First-principles data

Compound	Space group	System	measured	Theory	Remark	Result
Mo2Fe	#69	+3% uniaxial strain along [001]	-	DFT-PBE	-	lattice constant a 3.118 Å; unit-cell parameter b 4.247 Å; lattice constant c 13.25 Å; crystal density 9.378 g/cm^3; average nearest-neighbor distance 2.634 Å; smallest first-neighbour distance of iron 2.634 Å
ordered CdPbS1.5Se0.5	#156	on the lattice of Cd2Hg2S3Se	-	PBE0	-	calculated band gap 2.0 eV
zinc-blende BP	F-43m	+3% uniaxial strain along [111]	unstrained BP (zinc blende, F-43m): band gap = 2.0 eV	DFT-r2SCAN	-	calculated band gap 1.3 eV
ordered SrTi0.5Zr0.5O3	#99	-	-	rigid-ion Morse (force field)	doubtful	volume 13 Å^3/atom
LaPt5	P6/mmm	-	-	DFT-PBE	doubtful	mean density of states in a window of roughly ±0.2 eV centred on EF 0.732 states/eV per atom
GeBi2S2Te2	#119	at 2 GPa	-	DFT-PBE	-	lattice constant a 5.939 Å; lattice constant c 10.94 Å; crystal density 6.974 g/cm^3; average nearest-neighbor distance 2.820 Å; smallest first-neighbour distance of bismuth 2.815 Å; longest Bi bond length in the first coordination shell 3.149 Å
Pt4S2Se3Te3	P3m1	-	-	MACE-MPA-0 (machine-learned potential)	doubtful: it includes the strain energy of another functional's geometry	formation energy per atom -0.3 eV atom⁻¹
BaSi	#63	-	-	PBE+D3(BJ)+SOC	-	mean density of states in a window of roughly ±0.2 eV centred on EF 0.319 states/eV per atom